DFT results

formula, space group, method, formation energy [eV/atom]
tetragonal V4C, I41/amd, SOGGA, -0.2